Formula	Space group	System	Theory	Remark	Result	experiment
Ru2CoNi3Al6	P3m1	neutral Ni vacancy (site 1 of 3), 36-atom cell, from the pure elements	vdW-DF2	doubtful: it includes the strain energy of another functional's geometry	energy of formation 0.39 eV	-
CaCoF4	I41/a	(001) surface, 5.5 Å film	MACE-MPA-0 (machine-learned potential)	-	E_surf 0.43 J/m2	-
trigonal FrAgGeF6	P312, No. 149	neutral interstitial silver, supercell size: 27 atoms, reference: pure elements	HSE06 hybrid DFT	doubtful: it includes the strain energy of another functional's geometry	energy of formation 2.41 eV	-
hexagonal CaSe	P63/mmc, No. 194	-	HSE06 hybrid DFT	-	volume per atom 26.6 Å3/atom	-
cubic LiCu3MnSe4	P-43m, No. 215	-	HSE06 hybrid DFT	-	largest local magnetic moment (spin contribution) 4.059 μ_B	-
KMgH9C2O10	P-1	-	DD-r²SCANH	-	calculated largest energy gap near the Fermi level 9.923 eV; calculated electronic gap between occupied and empty levels 9.923 eV	-
trigonal TiV2MoN4	P3m1, No. 156	neutral molybdenum-site vacancy, supercell size: 32 atoms, reference: pure elements	PET-OMat-S (machine-learned potential)	-	energy of formation 2.06 eV	-
tetragonal Ti3Ru (1 1 0)	P4/mmm, No. 123	slab thickness = 4.3 Å	r²SCAN+SOC	-	near-Fermi-level density of states (DOS, window half-width ≈ 0.2 eV) 1.189 states/eV per atom	-
monoclinic Cd2SnBr6	C2/m, No. 12	-	r²SCAN+D3(BJ)	-	a 17.21 Å; unit-cell edge length b 4.074 Å; lattice constant c 8.031 Å	-
Mg9Si5	P63/m	Ni substituting for Si (site 2 of 3), 1 in 10	SevenNet-l3i5 (machine-learned potential)	-	substitution energy -0.40 eV	-
orthorhombic Nb2CuSi2	Immm, No. 71	-	r²SCAN+SOC	-	near-Fermi-level density of states (DOS, window half-width ≈ 0.2 eV) 0.426 states/eV per atom	-
orthorhombic SrAu2SnS4 (1 0 0)	I222, No. 23	slab thickness = 16.2 Å	SevenNet-l3i5 (machine-learned potential)	-	E_surf 0.24 J/m2	-
monoclinic Ni3B2	C2/m, No. 12	-	DFT (PBEsol)	-	calculated density 7.876 g/cm^3; mean NN distance 1.973 Å; average distance from Ni to its 4 nearest neighbors 2.108 Å	Ni3B2 (phase not stated): density 7.5 g/cm³ (pycnometric)
monoclinic MgPbS2 (1 0 0)	C2/m, No. 12	slab thickness = 22.5 Å	WC	-	ionization potential 4.40 eV	-
trigonal In5AlP2As4	P3m1, No. 156	-	HSE12s	-	calculated largest energy gap near the Fermi level 0.903 eV; calculated electronic gap between occupied and empty levels 0.903 eV	-
rhombohedral In3Se4	R-3m, No. 166	-	DFT-LDA	doubtful: it includes the strain energy of another functional's geometry	formation energy from the elements -0.54 eV/atom	-
monoclinic Pt2Pd5	C2/m, No. 12	-	DFT (PBEsol)	-	near-Fermi-level density of states (DOS, window half-width ≈ 0.4 eV) 1.637 states/eV per atom	-
trigonal Ca2MnI6	P-31m, No. 162	-	PBEsol+DMFT	-	maximum long-time d-shell magnetic moment in the paramagnetic phase 4.875 μ_B; maximum instantaneous local moment of a d shell 4.888 μ_B	-
MnBiO4	I41/amd	(110) surface, 10.2 Å film	r²SCAN+rVV10	-	E_surf 0.68 J/m2	-
orthorhombic CN	Pnnm, No. 58	-	HISS	-	calculated largest energy gap near the Fermi level 6.124 eV; calculated electronic gap between occupied and empty levels 6.124 eV	-
tetragonal Nb4CrN5	I4/m, No. 87	-	optPBE-vdW	-	near-Fermi-level density of states (DOS, window half-width ≈ 0.2 eV) 0.432 states/eV per atom; spin polarisation near the Fermi level 27.25 %; largest local magnetic moment (spin contribution) 2.581 μ_B	-
tetragonal Ga2BAs3	I-4m2, No. 119	-	DFT (PBEsol)	-	calculated minimum direct band gap 0.534 eV	-
tetragonal TaW5Mo4 (1 1 0)	P4/mmm, No. 123	slab thickness = 6.7 Å	r2SCAN meta-GGA	-	near-Fermi-level density of states (DOS, window half-width ≈ 0.2 eV) 0.921 states/eV per atom	-
triclinic Na6Np2O7N	P1, No. 1	dopants far apart	MS-B86bl	doubtful: it includes the strain energy of another functional's geometry	defect–defect interaction energy (negative if attractive) 0.012 eV	-